Calculated properties

## Cu₂GeS₂Te (100) surface [Imm2], 5.9 Å thick layer
DFT-PBEsol results
calculated band gap: 0.00 eV

## PtVSnS₆ [Cm]
PET-OMat-S (machine-learned potential) results
remark: doubtful: it includes the strain energy of another functional's geometry
formation energy per atom: -0.45 eV atom⁻¹